Q: What does r²SCAN+D3(BJ)-ATM give for MgIn₂ZrN₄ [I4̄2m]?
A: The E_form is -0.78 eV atom⁻¹.